According to DFT (PBE), AgNaCO₃ in P6₃/mmc (remark: doubtful: the cell and its end members may not have kept one structure) has a ΔH_mix relative to Na₂CO₃ (P63/mmc) and Ag₂CO₃ (P63/mmc) of -25.65 meV atom⁻¹.